Simulation summary

r²SCAN+D3 gives CdI2-type zirconium diselenide (remark: the highest of several in any direction) a ν_LO(Γ) of 265 cm^-1.